HSE predicts that the H interstitial in ZnCdSe2 (space group #160) has a (−/+) CTL above the VBM of 1.49 eV and a (−/+) CTL below the CBM of 0.24 eV.
r²SCAN+rVV10 with HSE06 band edges gives F on Te's site in Cd4ZnTe5 (space group R3m) (site 3a at 0 0 0.15, in the growth that favours it most) a defect formation energy at the valence band maximum (q = +1) of 0.54 eV and a defect formation energy at the valence band maximum (q = -1) of 2.99 eV.